First-principles data

Q: What does r²SCAN give for a random alloy of Co0.746Al0.254 (space group Fm-3m)?
A: The enthalpy of mixing is -124.1 meV/atom, the regular solution parameter Ω is -0.655 eV per shared site, the net spin moment ms is 1.20 μ_B/atom, the mass density is 7.30 g/cm³ and the V/V_Vegard − 1 is -3.7 %.

Task: estimate the r²SCAN result for the (100) surface of HoPdBi (space group F-43m) (ending in HoBi over Pd).
Answer: work function Φ 3.2 eV

Task: estimate the r2SCAN+rVV10 result for α-TiNI(001) surface (space group Pmmn) (top layer I, then Ti).
Answer: cleavage energy Ecl 18.0 meV/Å² and isotropic part of the surface stress tensor (positive for tension) 0.0 N/m

Q: What does r2SCAN+rVV10 give for N1 O4 Y1(010) surface (space group Pcca) (top layer O, then N)?
A: The Δz of surface O (positive away from the slab center) is 0.02 Å.

Task: estimate the HSE result for As4 Mg1 Sn2 Zn1(001) surface (space group I-4) (top layer a half-occupied layer of As, then MgSn, from the bulk band edges).
Answer: CBM depth below vacuum 4.4 eV

Task: estimate the r2SCAN+rVV10 result for C7H14ClN10O6Sm (space group P-1) (remark: 4f levels left out).
Answer: exfoliation energy per unit area 33.6 meV/Å², energy cost per atom of exfoliating a layer 38 meV/atom, exfoliation energy without layer relaxation 44.3 meV/Å² and single-layer ionization energy (IE) 6.00 eV

Q: What does r2SCAN with HSE06 band edges give for Li on Zn's site in Y2ZnO4 (space group C2/m)?
A: The acceptor ionization energy (0/−) is 1.00 eV and the E_CBM - E(0/−) is 3.63 eV.

Task: estimate the r²SCAN result for Hf1 N3 Zr5(110) surface (space group Cmmm) (top layer a half-occupied layer of N, then Hf).
Answer: Δz of surface N (positive away from the slab center) -0.58 Å